[rVV10] alpha-As2Te3 [C2/m], Zr substituting for Te (site 1 of 3), 1 in 18: calculated ε(lowest unoccupied) − ε(highest occupied) = 0.000 eV